Calculated properties

When a neutral tin vacancy defect (VSn) in SrMnSn in P4/nmm (24-site supercell) is calculated with PBEsol+DMFT, the maximum long-time d-shell magnetic moment in the paramagnetic phase is 4.759 μ_B and the max. d-shell μ_inst is 4.787 μ_B.